Calculated properties

Pb$_{6}$STe$_{5}$ (C2/m), +2% biaxial strain in the (010) plane / r2SCAN meta-GGA / longest distance from S to its first shell of neighbours 3.151 Å / strain normal to the (010) plane -1.373 %
NbRuCoGa (F-43m), on the lattice of NbRuCoAl / MS-PBEl / net moment 0.25 μB per atom
Sc4PSe3 (I4/mmm) / r2SCAN meta-GGA / volume 20.0 Å³ per atom
SrCu4Sn2 (I4/mcm), +1.2% biaxial strain in the (001) plane / HSE06 hybrid DFT / volume 19.3 Å³ per atom
Ba$_{2}$CuO$_{3}$ (Immm), +3.6% biaxial strain in the (001) plane / r2SCAN meta-GGA / longest distance from O to its first shell of neighbours 2.132 Å / strain normal to the (001) plane -2.481 %
VRhAu (I4mm), on the lattice of NbRhAu / N12 / density of states within about 0.2 eV of the Fermi level 0.976 states/eV per atom / mean Fermi velocity 2.183 10⁵ m/s / spin polarisation near the Fermi level 1.31 % / largest spin moment on one atom 0.137 μB
Pd$_{5}$SnTe$_{2}$ (I4/mmm), -2% biaxial strain in the (001) plane / r2SCAN+D3(BJ) / strain normal to the (001) plane 1.876 %
LiS (P63/mmc) / r2SCAN meta-GGA / volume 16.3 Å³ per atom